Calculated properties

Within transition-state theory on optB88-vdW//r2SCAN+rVV10, bis(hexafluoroacetylacetonato)copper adsorbed on a full inhibitor layer of aniline (bound by aniline → C6H6N* + ½ H2; 1.9 per nm²) on clean (0001) facet of Ru (in-plane cell area 1.57 nm², pressure of the gas 10 Pa) (remark: not checked against measurements; with estimated vibrations) is found to have a log10 of the equilibrium fractional coverage by the intact molecule, ignoring reactions (250 °C) of 0.0.